| Formula | System | Functional | Remark | Net spin on all the Au atoms [electrons] | Net spin on all the Si atoms [electrons] |
|---|---|---|---|---|---|
| Si | Au_Si, charge state 0, total spin 1/2, approximate point group C1 | PBEsol on HSE06 geometries | not the lowest state that a search found; the ground state is unsure | 0.14 | 0.86 |